Formula, Symmetry, Method, net magnetic moment excluding Sm 4f moments [μB per formula unit]
Ce₂N₆SmY₃, "C2/m, no. 12", r2SCAN, 0.00